DFT results

With HSE06 + SOC, we obtain for tetragonal AuCsCl3 perovskite [I4/mmm, #139] an intrinsic Seebeck coefficient at 600 K of -50 uV/K and an intrinsic Seebeck coefficient at 900 K of -39 uV/K.
With HSE06 + SOC, we obtain for half-Heusler HfIrBi [F-43m] an intrinsic Seebeck coefficient at 300 K of -49 uV/K, an intrinsic Seebeck coefficient at 600 K of -43 uV/K and an intrinsic Seebeck coefficient at 900 K of -33 uV/K.
With HSE06 + SOC, we obtain for orthorhombic indium(I) chloride (InCl) [Cmcm, #63] an intrinsic Saa(900 K) of -14 uV/K, a Seebeck tensor component Sbb at 900 K without doping of -807 uV/K and a c-axis Seebeck coefficient αc (undoped, T = 900 K) of 132 uV/K.
Calculations on beta-mercuric sulfide [F-43m, #216] with r²SCAN + SOC (remark: The undoped crystal's own electrons and holes change the coefficient by 10 μV/K or more up to 10¹⁹ per cm³ at 300 K, up to 10²⁰ at 600 K and up to 10²⁰ at 900 K, and the second set's often at heavier doping and lower temperature too. Those values, of which some even have their sign reversed, hang on the gap, and on giving electrons and holes the same relaxation time. r2SCAN usually makes a gap too narrow. HSE06 gives these bands a gap of 0.37 eV) yield an intrinsic Seebeck coefficient at 300 K of -75 uV/K, an intrinsic Seebeck coefficient at 600 K of -49 uV/K and an intrinsic Seebeck coefficient at 900 K of -37 uV/K.
With r²SCAN + SOC, we obtain for monoclinic Ba2GeTe2S2 [P21/m, #11] (remark: The undoped crystal's own electrons and holes change the coefficient by 10 μV/K or more up to 10¹⁸ per cm³ at 900 K, and the second set's often at heavier doping and lower temperature too. Those values hang on the gap, and on giving electrons and holes the same relaxation time. r2SCAN usually makes a gap too narrow. HSE06 gives these bands a gap of 1.49 eV) a Seebeck coefficient along the most conductive principal axis at 600 K without doping of -728 uV/K, a Seebeck coefficient along the most conductive principal axis at 900 K without doping of -580 uV/K, a Seebeck coeff. (intrinsic, 2nd most conductive direction, 600 K) of 592 uV/K, a Seebeck coeff. (intrinsic, 2nd most conductive direction, 900 K) of 414 uV/K, a Seebeck coefficient S of the undoped material at 600 K along the principal axis of lowest conductivity of 206 uV/K and a Seebeck coefficient S of the undoped material at 900 K along the principal axis of lowest conductivity of 118 uV/K.
With r²SCAN + SOC, we obtain for ZnIn3AsSe4 [P1] a Seebeck coefficient along the most conductive principal axis at 600 K without doping of -624 uV/K, a Seebeck coefficient along the most conductive principal axis at 900 K without doping of -420 uV/K, a Seebeck coeff. (intrinsic, 2nd most conductive direction, 600 K) of -749 uV/K, a Seebeck coeff. (intrinsic, 2nd most conductive direction, 900 K) of -482 uV/K, a Seebeck coefficient S of the undoped material at 600 K along the principal axis of lowest conductivity of -774 uV/K and a Seebeck coefficient S of the undoped material at 900 K along the principal axis of lowest conductivity of -496 uV/K.
Calculations on rhombohedral SnBi3Ag3Se8 [R-3m, #166] with HSE06 + SOC yield an intrinsic Seebeck coefficient at 300 K of 169 uV/K, an intrinsic Seebeck coefficient at 600 K of 83 uV/K and an intrinsic Seebeck coefficient at 900 K of 79 uV/K.
With HSE06 + SOC, we obtain for ZrP2 [Pnma] an intrinsic Saa(300 K) of -18 uV/K, an intrinsic Saa(600 K) of -32 uV/K, an intrinsic Saa(900 K) of -43 uV/K, a Seebeck tensor component Sbb at 300 K without doping of 20 uV/K, a Seebeck tensor component Sbb at 600 K without doping of 34 uV/K and a Seebeck tensor component Sbb at 900 K without doping of 37 uV/K.
Calculations on triclinic Sn2Hg3Ag4Se9 [P1, #1] with HSE06 + SOC yield a Seebeck coefficient along the most conductive principal axis at 600 K without doping of -461 uV/K, a Seebeck coefficient along the most conductive principal axis at 900 K without doping of -471 uV/K, a Seebeck coeff. (intrinsic, 2nd most conductive direction, 600 K) of -729 uV/K, a Seebeck coeff. (intrinsic, 2nd most conductive direction, 900 K) of -377 uV/K, a Seebeck coefficient S of the undoped material at 600 K along the principal axis of lowest conductivity of -723 uV/K and a Seebeck coefficient S of the undoped material at 900 K along the principal axis of lowest conductivity of -511 uV/K.
With HSE06 + SOC, we obtain for tetragonal MgCu2SiTe4 [I-42m, #121] an intrinsic Saa(900 K) of -82 uV/K and a c-axis Seebeck coefficient αc (undoped, T = 900 K) of 244 uV/K.
With r²SCAN + SOC, we obtain for chalcopyrite In0.5Ga0.5P an intrinsic Saa(900 K) of -487 uV/K and a c-axis Seebeck coefficient αc (undoped, T = 900 K) of -441 uV/K.
Calculations on Cu2MgGeSe4 [I-42m] with r²SCAN + SOC (remark: The undoped crystal's own electrons and holes change the coefficient by 10 μV/K or more up to 10¹⁸ per cm³ at 600 K and up to 10¹⁹ at 900 K, and the second set's often at heavier doping and lower temperature too. Those values, of which some even have their sign reversed, hang on the gap, and on giving electrons and holes the same relaxation time. r2SCAN usually makes a gap too narrow. HSE06 gives these bands a gap of 1.15 eV) yield an intrinsic Saa(300 K) of -513 uV/K, an intrinsic Saa(600 K) of -236 uV/K, an intrinsic Saa(900 K) of -145 uV/K, a c-axis Seebeck coefficient αc (undoped, T = 300 K) of -590 uV/K, a c-axis Seebeck coefficient αc (undoped, T = 600 K) of -276 uV/K and a c-axis Seebeck coefficient αc (undoped, T = 900 K) of -163 uV/K.